DFT results

r²SCAN ΔSCF on r²SCAN+rVV10 geometries gives a surface Ir atom (bonded to 9 Ir, and to O of the adsorbate; 0.1 Å above the adsorbate-free surface's top heavy atom; one of 3 alike) beside intact adsorbed O3 on clean Ir(111) (adsorbate coverage of 0.98 per nm²) (remark: at best metastable, as a reacted form is lower) a core-level Ir 4f7/2 binding energy (from the Fermi level, calibrated to one measured line) of 60.82 eV, a core-level Ir 4f7/2 binding-energy shift (relative to the substrate's own line) of 0.01 eV, an initial-state part of the Ir 4f7/2 shift (relative to the substrate's own line) of -0.05 eV and a final-state (screening) part of the Ir 4f7/2 shift (relative to the substrate's own line) of 0.06 eV.